## orthorhombic RhPtCu2Al8 (space group C222)
MACE-MPA-0 (machine-learned potential) results
energy of formation: -0.5 eV per atom

## rhombohedral SnCdZn4O6 (space group R3)
WC results
energy of formation: -1.4 eV per atom

## monoclinic LaTaO4 (space group P2_1/c)
SevenNet-l3i5 (machine-learned potential) results
energy of formation: -3.2 eV per atom

## monoclinic Sc3YGaN5 (space group Cm)
PET-OMat-S (machine-learned potential) results
energy of formation: -1.5 eV per atom

## tetragonal NbS2 (space group P4_2/mnm)
LDA results
energy of formation: -1.2 eV per atom
expt.: NbS2 (phase not stated): formation enthalpy -356 kJ/mol (298.15 K)

## tetragonal Cr2HfCN2 (space group I4/mmm)
PBEsol results
remark: not the ground state
energy of formation: -0.6 eV per atom

## L12 Pt3Ag (space group Pm-3m)
PET-OMAD-S (machine-learned potential) results
energy of formation: 0.0 eV per atom

## tetragonal CaVS3 (space group P4mm), moments aligned ferromagnetically
SCAN results
remark: doubtful: it includes the strain energy of another functional's geometry
energy of formation: -1.3 eV per atom

## hexagonal NiAl (space group P-6m2)
PBEsol results
energy of formation: -0.5 eV per atom
expt.: NiAl (β, Pm-3m): formation enthalpy -118.5 kJ/mol

## NbWO5 (space group Pmc21)
PBEsol results
energy of formation: -2.3 eV per atom

## rhombohedral Ge2SiN4 (space group R3m)
rev-vdW-DF2 results
remark: doubtful: it includes the strain energy of another functional's geometry
energy of formation: -0.4 eV per atom

## tetragonal YSc7N8 (space group P4/mmm)
PET-OMat-S (machine-learned potential) results
energy of formation: -1.9 eV per atom

## trigonal Pb5C4Ge (space group P3m1)
PBEsol results
energy of formation: 1.3 eV per atom

## tetragonal Sr2HfTaO6 (space group P4/mmm)
MACE-MPA-0 (machine-learned potential) results
energy of formation: -3.3 eV per atom

## orthorhombic InGa3As3Sb (space group Pmm2)
PW91 results
remark: doubtful: it includes the strain energy of another functional's geometry
energy of formation: -0.3 eV per atom

## hexagonal Cs3Mn2ZnF9 (space group P6_3/mmc)
PBE+U results
energy of formation: -2.9 eV per atom

## Pt2Co2GeSi3 (space group Pm)
optB86b-vdW results
remark: doubtful: it includes the strain energy of another functional's geometry
energy of formation: -0.6 eV per atom

## LiBiTi2O6 (space group Pmm2)
SevenNet-0 (machine-learned potential) results
energy of formation: -2.5 eV per atom

## trigonal Mo2Ru2CN3 (space group P3m1)
PBE results
energy of formation: 0.2 eV per atom

## cubic Cd3SnS4 (space group Pm-3m)
MS2 results
remark: doubtful: it includes the strain energy of another functional's geometry
energy of formation: -0.5 eV per atom

## SnCuO2 (space group Pm)
PBE+D3(BJ) results
energy of formation: -0.8 eV per atom

## orthorhombic Nd2Pt3Ni4In16 (space group Cmmm)
PBE results
energy of formation: -0.3 eV per atom

## hexagonal BaCuP (space group P6_3/mmc)
LDA results
energy of formation: -0.8 eV per atom

## 2H-SiC, wurtzite input cell
PW91 results
remark: doubtful: it includes the strain energy of another functional's geometry
energy of formation: -0.3 eV per atom
expt.: SiC (phase not stated): formation enthalpy -66.98 kJ/mol (298 K)